Simulation summary

When Sn<sub>2</sub>GaTi<sub>6</sub> in P-62m is calculated with PET-MAD-S 1.6 (machine-learned potential), the compression modulus is 110 GPa.
We ran HSEsol on Sr2ScRuO6 in Fm-3m (remark: not the ground state) and found that its compression modulus is 182 GPa.
We ran PBEsol on PtCuAl2 in I-4m2 and found that its compression modulus is 170 GPa.
When MgCa<sub>2</sub>Se<sub>3</sub> in Immm is calculated with PBEsol, the compression modulus is 55 GPa.